Crystal	Space group	Theory	Energy of formation [eV/atom]
Li4Al20O31	R3	r²SCAN	-3.16
As2Te2Se	P21/c	r²SCAN+D4	-0.04